Calculated properties

| compound | space group | system | functional | remark | formation energy [eV/atom] |
|---|---|---|---|---|---|
| trigonal ordered W0.25Mo0.75SSe0.5Te0.5 | P3m1, no. 156 | - | PET-OMat-S (machine-learned potential) | doubtful: it includes the strain energy of another functional's geometry | -0.61 |
| monoclinic C6H8As2O4S | P21/m, no. 11 | - | rVV10 | - | -0.26 |
| monoclinic Ag2ZnAsSeS3 | Cm, no. 8 | ordered Cm structure with 50% unlike-atom pairs | WC | doubtful: it includes the strain energy of another functional's geometry | -0.16 |
| Cu2CdSnSeTe3 | Ama2 | - | MACE-MPA-0 (machine-learned potential) | - | -0.27 |
| monoclinic NiAgCu2 | P2/m, no. 10 | - | SevenNet-0 (machine-learned potential) | - | 0.15 |
| Ga6IrTeSe | P-62c | - | MACE-MPA-0 (machine-learned potential) | - | -0.19 |
| monoclinic WSn3S3Se5 | Pm, no. 6 | - | r²SCAN+rVV10 | - | -0.44 |
| trigonal Cs2MoI6 | P-3m1, no. 164 | - | r2SCAN | - | -1.14 |
| tetragonal Fe4NiAl5 | P4/mmm, no. 123 | - | PBEsol | - | -0.44 |
| rhombohedral La2SnBr2 | R-3m, no. 166 | - | RPA@r²SCAN | - | -1.60 |
| monoclinic NbPtSe3Te | Cm, no. 8 | - | SCAN+rVV10 | - | -0.55 |
| AlPd2Cu | P4/mmm | - | RPA@r²SCAN | - | -0.65 |
| tetragonal CuGa2AsSe2 | I-4m2, no. 119 | - | PBEsol | - | -0.40 |
| trigonal Ba3P2O2Te6 | P-3m1, no. 164 | - | r²SCAN-L | doubtful: it includes the strain energy of another functional's geometry | -1.31 |
| AlSi4Mo5 | P4/mmm | - | r2SCAN | - | -0.03 |
| monoclinic La3Fe2Ge4 | C2/m, no. 12 | - | BEEF-vdW | doubtful: it includes the strain energy of another functional's geometry | -0.54 |